According to r2SCAN, Ca<sub>4</sub>MnN<sub>4</sub> (calcium manganese nitride) [#2] has an electron DOS effective mass of 3.7 mₑ, a CB effective density of states at room temperature of 1.8e+20 cm⁻³, an energy separation to the next conduction band of the same spin of 0.12 eV, an effective hole mass of 21 mₑ, a m<sub>dh</sub>* of 14 mₑ and a N<sub>v</sub> at room temperature of 1.4e+21 cm⁻³.

At the r²SCAN+U level, Fe<sub>5</sub>O<sub>2</sub>F<sub>8</sub> [#14] shows an electron DOS effective mass of 14 mₑ, a CB effective density of states at room temperature of 1.4e+21 cm⁻³, an energy separation to the next conduction band of the same spin of 0.00 eV, an energy separation to the opposite-spin conduction band minimum of 1.88 eV, an effective hole mass of 40 mₑ and a m<sub>dh</sub>* of 14 mₑ.

According to r²SCAN+rVV10, C6H10N18O4 [P21/c] has an electron DOS effective mass of 15 mₑ, a CB effective density of states at room temperature of 1.4e+21 cm⁻³, an energy separation between the two lowest conduction bands of 0.00 eV, an effective hole mass of 5.5 mₑ, a m<sub>dh</sub>* of 7.8 mₑ and a N<sub>v</sub> at room temperature of 5.4e+20 cm⁻³.

According to r²SCAN+rVV10, Ba<sub>3</sub>TaAs<sub>3</sub>O [#62] has an electron DOS effective mass of 1.9 mₑ, a CB effective density of states at room temperature of 6.4e+19 cm⁻³, an energy separation between the two lowest conduction bands of 0.00 eV, an effective hole mass of 0.91 mₑ, a m<sub>dh</sub>* of 1.3 mₑ and a N<sub>v</sub> at room temperature of 3.6e+19 cm⁻³.

According to r²SCAN+U, MgFeSnF<sub>6</sub> (magnesium iron tin fluoride) [#5] has an electron DOS effective mass of 0.44 mₑ, a CB effective density of states at room temperature of 7.3e+18 cm⁻³, an energy separation to the next conduction band of the same spin of 0.36 eV, an energy separation to the opposite-spin conduction band minimum of 0.10 eV, an effective hole mass of 29 mₑ and a m<sub>dh</sub>* of 9.0 mₑ.

According to r²SCAN+rVV10, Cd(BF<sub>4</sub>)Br [#12] has an electron DOS effective mass of 0.57 mₑ, a CB effective density of states at room temperature of 1.1e+19 cm⁻³, an energy separation between the two lowest conduction bands of 1.01 eV, an effective hole mass of 5.4 mₑ, a m<sub>dh</sub>* of 13 mₑ and a N<sub>v</sub> at room temperature of 1.2e+21 cm⁻³.

According to r²SCAN+U, CoSnF<sub>4</sub> (cobalt tin fluoride) [#2] has an electron DOS effective mass of 16 mₑ, a CB effective density of states at room temperature of 1.7e+21 cm⁻³, an energy separation to the next conduction band of the same spin of 0.00 eV, an effective hole mass of 2.7 mₑ, a m<sub>dh</sub>* of 3.0 mₑ and a N<sub>v</sub> at room temperature of 1.3e+20 cm⁻³.

At the r2SCAN level, Ag2CrO4 [Fd-3m] shows an electron DOS effective mass of 5.1 mₑ, a CB effective density of states at room temperature of 2.9e+20 cm⁻³, an energy separation between the two lowest conduction bands of 0.00 eV, an effective hole mass of 1.8 mₑ, a m<sub>dh</sub>* of 3.9 mₑ and a N<sub>v</sub> at room temperature of 1.9e+20 cm⁻³.

According to r2SCAN, pyrochlore Dy<sub>2</sub>Ti<sub>2</sub>O<sub>7</sub> has an electron DOS effective mass of 1.7 mₑ, a CB effective density of states at room temperature of 5.6e+19 cm⁻³, an energy separation between the two lowest conduction bands of 0.00 eV, an effective hole mass of 1.3 mₑ, a m<sub>dh</sub>* of 5.3 mₑ and a N<sub>v</sub> at room temperature of 3.1e+20 cm⁻³.

According to r²SCAN+rVV10, Rb3SmTb2S6 [C2/m] has an electron DOS effective mass of 1.3 mₑ, a CB effective density of states at room temperature of 3.9e+19 cm⁻³, an energy separation between the two lowest conduction bands of 0.47 eV, an effective hole mass of 0.88 mₑ, a m<sub>dh</sub>* of 1.8 mₑ and a N<sub>v</sub> at room temperature of 5.9e+19 cm⁻³.

At the r2SCAN level, Sr2CeZrO6 [P21/c] shows an electron DOS effective mass of 49 mₑ, a CB effective density of states at room temperature of 8.6e+21 cm⁻³, an energy separation between the two lowest conduction bands of 0.00 eV, an effective hole mass of 4.9 mₑ, a m<sub>dh</sub>* of 15 mₑ and a N<sub>v</sub> at room temperature of 1.5e+21 cm⁻³.

According to r2SCAN, LiTlPtF6 [P-31c] has an electron DOS effective mass of 15 mₑ, a CB effective density of states at room temperature of 1.4e+21 cm⁻³, an energy separation between the two lowest conduction bands of 0.00 eV, an effective hole mass of 2.7 mₑ, a m<sub>dh</sub>* of 4.9 mₑ and a N<sub>v</sub> at room temperature of 2.8e+20 cm⁻³.

According to r2SCAN, PbY<sub>6</sub>O<sub>12</sub> (lead yttrium oxide) [#2] has an electron DOS effective mass of 2.4 mₑ, a CB effective density of states at room temperature of 9.6e+19 cm⁻³, an energy separation to the next conduction band of the same spin of 0.17 eV, an energy separation to the opposite-spin conduction band minimum of 0.31 eV, an effective hole mass of 3.4 mₑ and a m<sub>dh</sub>* of 3.9 mₑ.

According to r2SCAN, CaAg(SO<sub>4</sub>)<sub>2</sub> [#2] has an electron DOS effective mass of 13 mₑ, a CB effective density of states at room temperature of 1.1e+21 cm⁻³, an energy separation to the next conduction band of the same spin of 4.27 eV, an effective hole mass of 13 mₑ, a m<sub>dh</sub>* of 12 mₑ and a N<sub>v</sub> at room temperature of 1e+21 cm⁻³.

According to r²SCAN+rVV10, VTe (vanadium telluride) [#129] has an electron DOS effective mass of 6.7 mₑ, a CB effective density of states at room temperature of 4.4e+20 cm⁻³, an energy separation to the next conduction band of the same spin of 0.00 eV, an effective hole mass of 0.41 mₑ, a m<sub>dh</sub>* of 0.42 mₑ and a N<sub>v</sub> at room temperature of 6.8e+18 cm⁻³.

At the r²SCAN+U level, Rb<sub>2</sub>LiFeCl<sub>6</sub> (rubidium lithium iron chloride) [#225] shows an electron DOS effective mass of 8.9 mₑ, a CB effective density of states at room temperature of 6.7e+20 cm⁻³, an energy separation to the next conduction band of the same spin of 0.00 eV, an effective hole mass of 1.9 mₑ, a m<sub>dh</sub>* of 3.6 mₑ and a N<sub>v</sub> at room temperature of 1.7e+20 cm⁻³.

At the r²SCAN+U level, Sr2CrWO6 [P21/c] shows an electron DOS effective mass of 0.71 mₑ, a CB effective density of states at room temperature of 1.5e+19 cm⁻³, an energy separation to the next conduction band of the same spin of 0.00 eV, an energy separation to the opposite-spin conduction band minimum of 0.83 eV, an effective hole mass of 3.5 mₑ and a m<sub>dh</sub>* of 3.4 mₑ.

At the r2SCAN level, Ca<sub>5</sub>CrN<sub>5</sub> (calcium chromium nitride) [#57] shows an electron DOS effective mass of 8.0 mₑ, a CB effective density of states at room temperature of 5.7e+20 cm⁻³, an energy separation to the next conduction band of the same spin of 0.00 eV, an effective hole mass of 7.7 mₑ, a m<sub>dh</sub>* of 8.6 mₑ and a N<sub>v</sub> at room temperature of 6.3e+20 cm⁻³.

According to r²SCAN+rVV10, Y<sub>4</sub>OsCl<sub>4</sub> (yttrium osmium chloride) [#15] has an electron DOS effective mass of 6.1 mₑ, a CB effective density of states at room temperature of 3.8e+20 cm⁻³, an energy separation between the two lowest conduction bands of 0.00 eV, an effective hole mass of 1.9 mₑ, a m<sub>dh</sub>* of 4.8 mₑ and a N<sub>v</sub> at room temperature of 2.6e+20 cm⁻³.

According to r2SCAN, Cd<sub>3</sub>Zn<sub>3</sub>(BO<sub>3</sub>)<sub>4</sub> [#146] has an electron DOS effective mass of 0.40 mₑ, a CB effective density of states at room temperature of 6.4e+18 cm⁻³, an energy separation between the two lowest conduction bands of 3.22 eV, an effective hole mass of 2.3 mₑ, a m<sub>dh</sub>* of 2.6 mₑ and a N<sub>v</sub> at room temperature of 1.1e+20 cm⁻³.

According to r2SCAN, ZnSe (zinc selenide) [#160] has an electron DOS effective mass of 0.13 mₑ, a CB effective density of states at room temperature of 1.2e+18 cm⁻³, an energy separation between the two lowest conduction bands of 1.07 eV, an effective hole mass of 0.91 mₑ, a m<sub>dh</sub>* of 1.5 mₑ and a N<sub>v</sub> at room temperature of 4.8e+19 cm⁻³. When ZnSe (F-43m) is measured, the hole mass is 0.6 m_e (density-of-states).

According to r2SCAN, Na<sub>3</sub>Li<sub>3</sub>CdCl<sub>8</sub> (sodium lithium cadmium chloride) [#166] has an electron DOS effective mass of 0.52 mₑ, a CB effective density of states at room temperature of 9.4e+18 cm⁻³, an energy separation between the two lowest conduction bands of 1.83 eV, an effective hole mass of 3.1 mₑ, a m<sub>dh</sub>* of 11 mₑ and a N<sub>v</sub> at room temperature of 9.2e+20 cm⁻³.

According to r²SCAN+rVV10, SrLaCuSe<sub>2</sub>S [#63] has an electron DOS effective mass of 0.72 mₑ, a CB effective density of states at room temperature of 1.5e+19 cm⁻³, an energy separation between the two lowest conduction bands of 0.41 eV, an effective hole mass of 1.5 mₑ, a m<sub>dh</sub>* of 2.5 mₑ and a N<sub>v</sub> at room temperature of 9.9e+19 cm⁻³.

At the r²SCAN+U level, ZnAl<sub>2</sub>VO<sub>6</sub> (zinc aluminum vanadium oxide) [#15] shows an electron DOS effective mass of 4.9 mₑ, a CB effective density of states at room temperature of 2.7e+20 cm⁻³, an energy separation to the next conduction band of the same spin of 0.08 eV, an energy separation to the opposite-spin conduction band minimum of 0.77 eV, an effective hole mass of 5.6 mₑ and a m<sub>dh</sub>* of 6.1 mₑ.

At the r²SCAN+U level, MgCoF<sub>5</sub> (magnesium cobalt fluoride) [#14] shows an electron DOS effective mass of 24 mₑ, a CB effective density of states at room temperature of 3e+21 cm⁻³, an energy separation to the next conduction band of the same spin of 0.00 eV, an effective hole mass of 17 mₑ, a m<sub>dh</sub>* of 13 mₑ and a N<sub>v</sub> at room temperature of 1.2e+21 cm⁻³.

At the r2SCAN level, CmHTe [#187] shows an electron DOS effective mass of 0.54 mₑ, a CB effective density of states at room temperature of 9.8e+18 cm⁻³, an energy separation to the next conduction band of the same spin of 0.21 eV, an effective hole mass of 0.39 mₑ, a m<sub>dh</sub>* of 0.48 mₑ and a N<sub>v</sub> at room temperature of 8.4e+18 cm⁻³.

At the r²SCAN+rVV10 level, Cs<sub>2</sub>KLiTe<sub>2</sub> (cesium potassium lithium telluride) [#72] shows an electron DOS effective mass of 0.28 mₑ, a CB effective density of states at room temperature of 3.6e+18 cm⁻³, an energy separation between the two lowest conduction bands of 0.14 eV, an effective hole mass of 1.9 mₑ, a m<sub>dh</sub>* of 4.1 mₑ and a N<sub>v</sub> at room temperature of 2.1e+20 cm⁻³.

At the r²SCAN+rVV10 level, Tl<sub>3</sub>LaY<sub>2</sub>S<sub>6</sub> (thallium lanthanum yttrium sulfide) [#12] shows an electron DOS effective mass of 3.0 mₑ, a CB effective density of states at room temperature of 1.3e+20 cm⁻³, an energy separation between the two lowest conduction bands of 0.02 eV, an effective hole mass of 0.39 mₑ, a m<sub>dh</sub>* of 0.42 mₑ and a N<sub>v</sub> at room temperature of 6.9e+18 cm⁻³.

At the r2SCAN level, Ru2O3F3 [R-3] shows an electron DOS effective mass of 1.2 mₑ, a CB effective density of states at room temperature of 3.2e+19 cm⁻³, an energy separation to the next conduction band of the same spin of 0.08 eV, an effective hole mass of 3.7 mₑ, a m<sub>dh</sub>* of 4.2 mₑ and a N<sub>v</sub> at room temperature of 2.2e+20 cm⁻³.

At the r²SCAN+rVV10 level, TlHgNpBr<sub>6</sub> (thallium mercury neptunium bromide) [#149] shows an electron DOS effective mass of 1.7 mₑ, a CB effective density of states at room temperature of 5.5e+19 cm⁻³, an energy separation to the next conduction band of the same spin of 0.24 eV, an effective hole mass of 31 mₑ, a m<sub>dh</sub>* of 14 mₑ and a N<sub>v</sub> at room temperature of 1.3e+21 cm⁻³.

According to r²SCAN+U, LaMnTeO<sub>6</sub> [#15] has an electron DOS effective mass of 2.0 mₑ, a CB effective density of states at room temperature of 7.3e+19 cm⁻³, an energy separation to the next conduction band of the same spin of 0.00 eV, an energy separation to the opposite-spin conduction band minimum of 1.03 eV, an effective hole mass of 3.8 mₑ and a m<sub>dh</sub>* of 2.6 mₑ.

At the r2SCAN level, BaGa<sub>2</sub>(P<sub>2</sub>O<sub>7</sub>)<sub>2</sub> [#2] shows an electron DOS effective mass of 0.53 mₑ, a CB effective density of states at room temperature of 9.7e+18 cm⁻³, an energy separation between the two lowest conduction bands of 1.29 eV, an effective hole mass of 5.0 mₑ, a m<sub>dh</sub>* of 7.2 mₑ and a N<sub>v</sub> at room temperature of 4.9e+20 cm⁻³.